Computed values

DFT (r2SCAN) predicts that a neutral lanthanum vacancy in La4MnOSe6 (space group P6_3mc) (Wyckoff 2b, x = 1/3, y = 2/3, z = 0, under lanthanum-rich conditions) has a defect formation energy of 7.53 eV.
r2SCAN+rVV10 gives Ba2MgPd2 (space group R-3m) a nearest-neighbour Mg–Pd distance of 2.69 Å and a nearest-neighbour Ba–Pd distance of 3.26 Å.
DFT (r2SCAN) predicts that a neutral magnesium vacancy in MgMnGe (space group P4/nmm) (μ_Mg at the Mg-rich limit) has a defect formation energy of 1.67 eV.
hybrid DFT (HSE06) gives substitutional silicon complexed with the lithium interstitial in diamond-cubic germanium a pair binding energy ((Si(Ge)–Li(i))[+1] from Si(Ge)[0] + Li(i)[+1], > 0 is attractive) of -0.02 eV.
DFT (r2SCAN) gives the (100) surface of Ti3SnO8 (space group P2) (ending in 2 O over TiSn, from the bulk band edges) an ionization energy of 8.22 eV.
DFT (r2SCAN) predicts that the (100) surface of NiGe2 (space group Cmce) (ending in 2 Ge over Ni) has a work function φ of 4.89 eV.
r2SCAN with HSE06 band edges gives sulfur on the fluorine site in cesium hexafluorohafnate (space group P-3m1) (remark: further charges may be stable) a transition level (+3/+1) above Ev of 2.58 eV, a transition level (+3/+1) below Ec of 7.00 eV, a donor level (+1/0) above Ev of 3.74 eV, a donor level (+1/0) below Ec of 5.83 eV, an acceptor level (0/-1) above Ev of 5.33 eV and an acceptor level (0/-1) below Ec of 4.25 eV.
DFT (r2SCAN) gives BaPd2P4(110) (space group I4/mmm) (terminated by a half layer of Ba over 2 P) an outward shift δz of outer Ba atoms with respect to mid-slab of -0.54 Å.
DFT (r2SCAN) predicts that Ca3Zn4In2(20-1) (space group C2/m) (terminated by Zn over Zn) has a work function φ of 3.01 eV.
r2SCAN with HSE06 band edges predicts that magnesium on the gallium site in ordered In0.25Ga0.75N (space group Cm) (2a (0.75, 0, 0.09)) has an acceptor level (0/-1) above Ev of 0.07 eV and an acceptor level (0/-1) below Ec of 2.11 eV.
DFT (r2SCAN) gives TiWCu(100) (space group P4/nmm) (terminated by a half layer of TiWCu over TiWCu) an E_surf of 3.06 J m⁻².
DFT (r2SCAN) predicts that YWN3(110) (space group C2/c) (terminated by a half layer of N over Y, from the bulk band edges) has an ionization energy of 6.02 eV.
r2SCAN with HSE06 band edges gives chlorine on the oxygen site in Ba2HfO4 (space group I4/mmm) (atomic position 4e: 0, 0, 0.16) a donor level (+1/0) above Ev of 4.84 eV and a donor level (+1/0) below Ec of 0.01 eV.
hybrid DFT (HSE06) gives Sr on Zr's site next to Sr on Zr's site in monoclinic ZrO2 (space group P21/c) (remark: the host may rearrange around Sr_Zr–Sr_Zr(-2)) a metastable double acceptor level (-1/-2) above Ev of 1.13 eV, a metastable double acceptor level (-1/-2) below Ec of 4.08 eV, a metastable triple acceptor level (-2/-3) above Ev of 2.58 eV and a metastable triple acceptor level (-2/-3) below Ec of 2.63 eV.
DFT (r2SCAN) predicts that the (110) surface of cubic LaAlO3 (space group Pm-3m) (ending in half a plane of O over LaAlO) has an E_surf of 1.57 J m⁻².
hybrid DFT (HSE06) predicts that the (100) surface of Zn8Se7S (space group F-43m) (ending in half a plane of Zn over 4 Se, from the bulk band edges) has an electron affinity (EA) of 3.47 eV.
r2SCAN+rVV10 with HSE06 band edges predicts that a silver-on-cadmium antisite in AgCd2InS4 (space group I-42m) (in the growth regime where the defect forms most readily) has a ΔHf (EF = E_VBM + Eg/2) of 0.51 eV.
r2SCAN+rVV10 predicts that RuOF2(001) (space group Immm) (terminated by F over RuO) has an outward shift δz of outer F atoms with respect to mid-slab of 0.00 Å.
DFT (r2SCAN) gives scheelite gadolinium vanadate(110) (terminated by a half layer of O over a half layer of O and GdV) a Gd magnetic moment (topmost sites, within atomic spheres) of 6.83 Bohr magnetons.
r2SCAN+rVV10 with HSE06 band edges gives lithium on the mercury site in HgZn2Te3 (space group Cc) (in the growth regime where the defect forms most readily) a ΔHf (EF = E_VBM + Eg/2) of 0.04 eV.
DFT (r2SCAN) predicts that PrZnSbO(001) (space group P4/nmm) (terminated by a half layer of Zn over Sb, from the bulk band edges) (remark: 4f levels left out) has an ionization energy of 4.69 eV.
r2SCAN with HSE06 band edges predicts that Sn on Sb's site in Hf2Pd2AlSb (space group I-42d) (in the growth that favours it most) has a defect formation energy at the valence band maximum (q = 0) of 0.72 eV and a defect formation energy at the valence band maximum (q = -1) of 0.77 eV.
DFT (r2SCAN) predicts that a neutral Ti vacancy in Ti3GaC2 (space group P63/mmc) (site 4f at 1/3 2/3 0.13, Ti-rich) has a defect formation energy of 5.82 eV.
r2SCAN with HSE06 band edges predicts that Cd2SnSiP4 (space group I-4) has a p-type doping limit above the VBM of 0.30 eV and an n-type Fermi-level limit below the conduction band edge of 0.23 eV.